DFT results

PBEsol run on NaInSeTe [I212121] finished: K0 = 20 GPa
PET-MAD-S 1.6 (machine-learned potential) run on orthorhombic ordered Ba0.5Ca0.5F2 [Cmc21] finished: K0 = 46 GPa
PET-OMat-S (machine-learned potential) run on cubic Cs2NaAlBr6 [Fm-3m] finished: K0 = 16 GPa
PET-MAD-S 1.6 (machine-learned potential) run on tetragonal Ag2MgGeTe4 [I-4] finished: K0 = 42 GPa
PBEsol run on triclinic Cs2Hg3Zr2S8 [P-1] finished: K0 = 16 GPa
PET-OMat-S (machine-learned potential) run on monoclinic ordered ScAl0.25Ga0.75 [Cm] finished: K0 = 64 GPa
GAM run on cubic ordered Mg0.25Hg0.75O [P-43m] (remark: doubtful: the cell is unstable against strain in DFT) finished: K0 = 81 GPa
PBEsol run on hexagonal LaNiCuSi [P63mc] finished: K0 = 103 GPa
GFN1-xTB (tight binding) run on Cu2CdI4 [P-42m] finished: K0 = 22 GPa
PET-OMAD-S (machine-learned potential) run on orthorhombic Al3InPAsSb2 [Amm2] finished: K0 = 58 GPa
LDA run on triclinic CdSc2SeTe3 [P1] finished: K0 = 26 GPa
PBEsol run on monoclinic Cu2Ge4Sb5As [Cm] finished: K0 = 59 GPa
HSE06+D3(BJ) run on trigonal Zr2PtS4Se2 [P3m1] finished: K0 = 51 GPa
PET-OMat-S (machine-learned potential) run on Ni4In5Sn3 [P-43m] finished: K0 = 79 GPa
SevenNet-0 (machine-learned potential) run on monoclinic ZnCd2Al3Bi3S3 [Cm] finished: K0 = 37 GPa
rVV10 run on rhombohedral ordered Hf0.25Zr0.75I2 [R3m] finished: K0 = 32 GPa
SevenNet-l3i5 (machine-learned potential) run on orthorhombic WSi3O8 [Immm] finished: K0 = 241 GPa
PBEsol run on monoclinic In3Al3P5Bi [Cm] finished: K0 = 67 GPa
PBEsol run on hexagonal LiSrSb [P-6m2] finished: K0 = 34 GPa
HSE06+D3(BJ) run on SnZr2S3Se3 [P3m1] finished: K0 = 43 GPa
BEEF-vdW run on trigonal NbPtS2Se2 [P-3m1] (remark: doubtful: it relaxed to a cell whose proportions differ from the given one's by over 8%) finished: K0 = 23 GPa
HSE06 run on Hf2Zr2As [P-3m1] finished: K0 = 103 GPa
SevenNet-l3i5 (machine-learned potential) run on monoclinic K2LaBiS4 [P2/m] finished: K0 = 38 GPa
r2SCAN run on Ca2FeO3 [Immm] (remark: doubtful) finished: K0 = 99 GPa